DFT results

We ran PBEsol on HSE06 geometries on B substituting for Ga neighboring B substituting for Ga in alpha-gallium mononitride (charge +1, spin 1/2, about C1 symmetry, nucleus: Ga with 4 N at 1.93 to 2.00 Å, 2.0 Å from the atom with the most spin) and found that its ⁶⁹Ga quadrupolar coupling constant C_Q is 16.7 MHz and its integrated spin magnetization in the atom's Voronoi volume is -0.003 electrons. We ran DD-PBE0 on HSE06 geometries on interstitial O neighboring interstitial O in beta-gallium sesquioxide (charge -1, spin 1/2, about Ci symmetry, nucleus: Ga with 6 O at 1.92 to 2.08 Å, 4.4 Å from the atom with the most spin, mean of 2 alike) (remark: this charge is never the stable one) and found that its ⁶⁹Ga quadrupolar coupling constant C_Q is 10.9 MHz and its integrated spin magnetization in the atom's Voronoi volume is 0.001 electrons.